DFT results

InBNSb (space group Cm) by PBE -> mean distance from the B site to its first shell of neighbours 1.333 Å